| Crystal | Symmetry | System | Method | Remark | Result |
|---|---|---|---|---|---|
| LaAgTe | #129 | - | TASK | - | density of states within about 0.2 eV of the Fermi level 0.177 states/eV per atom |
| La2Tl2SSe3 | #156 | with the lattice vectors of Y2Tl2SSe3 | HSE06 | - | computed band gap 1.8 eV |
| CdZnGeSe4 | #82 | uniaxial [100] strain of +2.4% | GGA-PBEsol | doubtful | mean electronic relative permittivity 8.703; long-wavelength refractive index (mean over directions) 2.950 |
| B2AsBi | #115 | - | r²SCAN | - | density 7.505 g/cm³; mean distance to the nearest neighbour 2.180 Å; lattice constant a 3.613 Å; lattice constant c 5.178 Å; mean distance from the Bi site to its 4 nearest neighbours 2.318 Å |
| Rh3NiGa2 | #164 | +0.75% shear deformation between [0001] and [11-20] | r²SCAN | - | density of states within about 0.2 eV of the Fermi level 0.491 states/eV per atom; largest spin moment on one atom 1.043 μB; energy relative to the unstrained cell 0.199 meV/atom; shear stress 0.640 GPa |
| MgZrAu2 | #194 | - | GGA-PBEsol | - | density of states within about 0.2 eV of the Fermi level 0.450 states/eV per atom; shear modulus (Hill average) 53.30 GPa; Young's modulus (Hill average) 140.4 GPa; elastic constant C11 200.7 GPa; elastic constant C12 81.95 GPa; elastic constant C13 78.39 GPa |
| In2Al3N3P2 | #160 | with the lattice vectors of Ga2Al3N3P2 | GGA-PBEsol | - | density of states within about 0.2 eV of the Fermi level 0.136 states/eV per atom |
| ScSbO4 | #65 | - | HSE06 | - | computed band gap 3.4 eV |